First-principles data

Formula; Symmetry; System; Method; Result
trigonal Bi2Se; P-3m1; -0.5% (0001) biaxial strain; rVV10; "DOS within ~0.4 eV of EF 0.519 states/eV per atom; strain energy 0.288 meV atom⁻¹; ⟨σ∥⟩ (tension positive) -0.318 GPa"
trigonal Ti3Mo2CrN6; P3m1; same cell size and shape as Hf3Mo2CrN6; r2SCAN meta-GGA; "DOS within ~0.4 eV of EF 0.417 states/eV per atom; spin polarization ratio near the Fermi energy -2.77 %; maximum local spin moment 2.257 μB"
cubic VS2; Pa-3; -; DFT (PBEsol); "DOS within ~0.4 eV of EF 0.906 states/eV per atom; spin polarization ratio near the Fermi energy 54.02 %; maximum local spin moment 1.301 μB; energy per atom referenced to the P42/mnm structure 158.9 meV atom⁻¹"
hexagonal CaMg14Nb; P-6m2; -; DFT (PBEsol); DOS within ~0.4 eV of EF 0.616 states/eV per atom